Calculated properties

Within r2SCAN, Bi on Se's site in zinc-blende ZnSe (F-43m) (remark: this charge state isn't settled) is found to have a Bader charge of the Bi atom in charge state +2 of 0.09 e.
A Bi-on-Si substitution in zircon (ZrSiO4) was studied in r2SCAN, where its Bader charge of the Bi atom in charge state +1 equals 2.50 e, its Bader charge of the Bi atom in charge state 0 equals 2.13 e and its Bader charge of the Bi atom in charge state -1 equals 1.91 e.